Compound	Space group	Method	Result
AgPbSF	P6_3mc	r2SCAN+rVV10	theoretical density 7.22 g/cm^3; formation energy ΔE_cp relative to the most competing phases 135 meV/atom; energy of cohesion 3.60 eV per atom
potassium iron oxide K3FeO3	C2/m	r2SCAN	theoretical density 2.96 g/cm^3; energy of cohesion 3.87 eV per atom
potassium vanadium selenide K3VSe4	Cmc2_1	PBE	theoretical density 3.07 g/cm^3; formation energy ΔE_cp relative to the most competing phases -110 meV/atom; energy of cohesion 3.36 eV per atom
TiGe2O6	P42/mnm	r2SCAN	theoretical density 5.50 g/cm^3; formation energy ΔE_cp relative to the most competing phases 34 meV/atom; energy of cohesion 5.56 eV per atom
intermetallic Cs2Pt	P6_3/mmc	r2SCAN+rVV10	theoretical density 7.08 g/cm^3; energy of cohesion 2.65 eV per atom
zinc sulfide ZnS2	Pa-3	r2SCAN	theoretical density 4.09 g/cm^3; formation energy ΔE_cp relative to the most competing phases 145 meV/atom; energy of cohesion 2.97 eV per atom
Ca3GeN3	R-3	r2SCAN	theoretical density 3.45 g/cm^3; formation energy ΔE_cp relative to the most competing phases -3 meV/atom; energy of cohesion 4.49 eV per atom
BaPdPb	P63/mmc	PBE	theoretical density 7.76 g/cm^3; formation energy ΔE_cp relative to the most competing phases 75 meV/atom; energy of cohesion 3.35 eV per atom; electronic DOS g(E_F) 1.31 per eV per atom
nickel tantalum sulfide NiTa3S6	P6_3/mcm	r2SCANh	theoretical density 7.59 g/cm^3
intermetallic YPtCd2	Cmcm	r2SCAN	theoretical density 9.75 g/cm^3; formation energy ΔE_cp relative to the most competing phases 24 meV/atom; energy of cohesion 3.69 eV per atom; electronic DOS g(E_F) 0.46 per eV per atom
barium yttrium copper selenide BaYCuSe3	Cmcm	r2SCAN+rVV10	theoretical density 5.73 g/cm^3; formation energy ΔE_cp relative to the most competing phases -60 meV/atom; energy of cohesion 4.99 eV per atom
lithium magnesium platinum silicide Li2MgPtSi	R3m	r2SCAN	theoretical density 5.79 g/cm^3; formation energy ΔE_cp relative to the most competing phases 148 meV/atom; energy of cohesion 3.50 eV per atom; electronic DOS g(E_F) 0.24 per eV per atom